Simulation summary

optB88-vdW//r2SCAN+rVV10 predicts that an inhibitor layer of benzaldehyde (bound by benzaldehyde → benzaldehyde*) on bare TiN(100) surface (supercell area of 1.78 nm²) (remark: r2SCAN+rVV10 missed its lab check on layers' densities and losses) has a reaction energy per additional molecule on increasing the coverage from 0 to 0.6 nm⁻² of -1.79 eV.